Simulation summary

According to r2SCAN meta-GGA, RbRh(SeO₄)₂ (space group R-3) has an electron mass (in the ab plane) of 3.4 m_e and an electron mass (along c) of 16 m_e.
According to r2SCAN+rVV10, CH₃NH₃SnBr₃ (space group Pm) has an electron mass (along b) of 0.19 m_e, an electron mass (at 9° from a) of 0.59 m_e and an electron mass (at 9° from the normal to the ab plane) of 0.92 m_e.
At the r2SCAN meta-GGA level, NH4GaBP2O8(OH) (space group P21/c) shows an electron mass (at 6° from the normal to the ab plane) of 0.48 m_e, an electron mass (at 6° from a) of 0.53 m_e and an electron mass (along b) of 0.60 m_e.
At the r2SCAN meta-GGA level, Na2HoMoO4(PO4) (space group Ibca) shows an electron mass (along a) of 2.6 m_e, an electron mass (along c) of 4.1 m_e and an electron mass (along b) of 41 m_e.
At the r2SCAN meta-GGA level, Rb₂SrP₄O₁₂ (space group I-4) shows an electron mass (in the ab plane) of 0.52 m_e and an electron mass (along c) of 0.55 m_e.
According to r2SCAN+rVV10, KLiPu₂Cl₈ (space group P2/m) has an electron mass (along b) of 37 m_e.
At the r2SCAN+rVV10 level, C₇H₅N₃O (space group P2₁/c) shows an electron mass (along c) of 1.9 m_e, an electron mass (normal to the bc plane) of 2.4 m_e and an electron mass (along b) of 2.8 m_e.
According to r2SCAN+U, LiSrVF6 (space group P312) has an electron mass (along c) of 49 m_e.
According to r2SCAN+rVV10, Tl₂InGaSe₄ (space group I-4) has an electron mass (in the ab plane) of 0.51 m_e and an electron mass (along c) of 0.80 m_e.
At the r2SCAN+U level, Li4FeW2SbO12 (space group P1) shows an electron mass (at 14° from a) of 0.80 m_e, an electron mass (at 17° from b) of 0.89 m_e and an electron mass (at 19° from the normal to the ab plane) of 1.1 m_e.
According to r2SCAN+U, Li₃MnO₂F₂ (space group Cmmm) has an electron mass (along c) of 0.93 m_e and an electron mass (along a) of 24 m_e.
At the r2SCAN+U level, CsCoRhF6 (space group Imma) shows an electron mass (along b) of 1.0 m_e.
At the r2SCAN+rVV10 level, C₁₄H₁₄N₂O₂S (space group P-1) shows an electron mass (at 2° from a) of 0.87 m_e and an electron mass (at 3° from the normal to the ab plane) of 11 m_e.
According to r2SCAN meta-GGA, La₂ZnPdO₆ (space group P2₁/c) has an electron mass (along b) of 1.2 m_e, an electron mass (at 9° from c) of 1.5 m_e and an electron mass (at 9° from the normal to the bc plane) of 1.5 m_e.
According to r2SCAN+U, Cd₂Mn₃O₈ (space group C2/m) has an electron mass (along b) of 1.4 m_e, an electron mass (at 7° from the normal to the bc plane) of 1.5 m_e and an electron mass (at 7° from c) of 2.3 m_e.
According to r2SCAN meta-GGA, CsOsO₃N (space group Pnma) has an electron mass (along b) of 3.0 m_e, an electron mass (along c) of 3.4 m_e and an electron mass (along a) of 4.6 m_e.